- Ta2Ru [I4/mmm], (001) surface, 19.3 Å film: r2SCAN+SOC WF 4.3 eV
- V₃Te [Pm3̄n, cubic], tantalum at the vanadium position, 1 of 24 replaced: r2SCAN+rVV10 ΔE_sub 0.6 eV
- chi-WCo₃, iridium at the tungsten position, 1 of 6 replaced: DFT-PBEsol lattice parameter a 5.047 angstrom, c 4.044 angstrom, average bond length at the dopant site (12 nearest neighbors) 2.509 angstrom, relative change in volume per atom 0.011 %
- La₂NiAu₂(001) [C2/m, monoclinic], slab thickness = 10.5 Å: DFT-HSE06 electronic density of states near the Fermi level (within about 0.2 eV) 0.706 states/eV per atom
- ZnGaAsS(112̄0) [R3m, rhombohedral], slab thickness = 9.8 Å: DFT-HSE06 computed band-gap energy 2.4 eV
- Cs₄Al₄AsTe₇ [P1, triclinic], near configuration: DFT-PBEsol pair interaction energy (negative = attractive) -0.812 eV
- Sn3GeO8 [Immm], (010) surface, 9.9 Å film: DFT-PBEsol surface energy per unit area 1.2 J/m^2
- wurtzite GaAs [P63mc], Br substituting for As, 1 in 24: DFT-r2SCAN lattice parameter a 4.023 angstrom, c 6.613 angstrom, average bond length at the dopant site (4 nearest neighbors) 2.786 angstrom, relative change in volume per atom 1.968 %